- RbLaTiO4 (I4mm): HSE calculated band gap 4.1 eV
- OSe5Sr2Zr2 (Amm2): GGA-PBE mean electron effective mass 0.51 electron masses